bare W(110), reaction [C2H5O]* + HfCl4 → Cl* + [C2H5O]HfCl3 at a full inhibitor layer of ethanol (bound by EtOH → C2H5O* + ½ H2; 6.7 per nm²), less one molecule per cell,, 1.48 nm² cell | r2SCAN+rVV10 (remark: not checked against measurements; from a constrained structure, not a true saddle; the reference layer relaxed to a lower form; the top may be a constrained point on the way into the layer) | transition-state energy referenced to the reactants at infinite separation: 0.56 eV
OH-terminated amorphous SiO2 (4.1 OH nm⁻²), reaction [C4H9O3P]H* + HfCl4 → [C4H9O3P]HfCl3* + HCl at a full inhibitor layer of butylphosphonic acid (bound by BuPO3H2 + OH* → PC4H10O3* + H2O; 3.4 per nm²), supercell area of 1.45 nm² | ωB97M-V//r2SCAN+rVV10 (remark: not checked against measurements; an unconfirmed saddle; one patch of a glass that a learned potential made; the slab has a lower form) | transition-state energy referenced to the reactants at infinite separation: -1.27 eV | surface reaction barrier starting from the adsorbed state: 0.96 eV
amorphous SiOCN with 11 at.% H (Si40O40N18C10H14 model), reaction Si-N + HF → Si-F + H-N of one molecule with one Si-N bond, cleavage of one typical 1.72 Å bond between the attacked Si (bonded to 2 O, 2 N) and N (bonded to 3 Si, at 122° and 127° to the cleaved bond) | PBE0-D3(BJ) on r2SCAN+rVV10 geometries (remark: barely checked against measurements; the glass is a bond-switching model; probably about 0.2 eV too low, to judge by coupled cluster on molecules; the attacked bond doesn't fully break) | relative TS energy ΔE_TS (w.r.t. the gas-phase reactant and guest-free glass): 1.11 eV | activation barrier ΔE‡ referenced to the molecule's most stable precursor state at the bond: 1.41 eV
OH-terminated amorphous Ta2O5 (4.7 OH nm⁻²), reaction MoOCl4 → MoOCl3* + Cl* (with one of the surface's O pulled off it and onto the Mo), supercell area of 1.27 nm² | ωB97M-V//r2SCAN+rVV10 (remark: r2SCAN+rVV10 missed its lab check on barriers; a lower path may exist; one patch of a glass that a learned potential made; the slab has a lower form) | transition-state energy referenced to the reactants at infinite separation: -1.32 eV